Calculated properties

Calculations on Zn$_{2}$SnS$_{4}$ in I$\bar{4}$2m, #121 with HSE06 yield a magnetic moment per atom of 0.00 μB/atom.

With HSEsol, we obtain for La6WO12 in R-3 a magnetic moment per atom of 0.00 μB/atom.

Calculations on LiPd$_{5}$Bi$_{2}$ in Pmma, #51 with r2SCAN yield a magnetic moment per atom of 0.00 μB/atom.

Calculations on PdCuZn$_{3}$ in I4mm, #107 with r2SCAN yield a magnetic moment per atom of 0.00 μB/atom.

With r2SCAN, we obtain for Sc$_{5}$PS$_{4}$ in Immm, #71 a magnetic moment per atom of 0.00 μB/atom.

Calculations on Ba$_{2}$La$_{2}$O$_{5}$ in Cmce, #64 with HSE06 yield a magnetic moment per atom of 0.00 μB/atom.

With r2SCAN+rVV10, we obtain for Cr$_{2}$P in P$\bar{6}$2m, #189 a magnetic moment per atom of 0.32 μB/atom.

With r2SCAN+rVV10, we obtain for Ba$_{2}$Sn in Pnma, #62 a magnetic moment per atom of 0.00 μB/atom.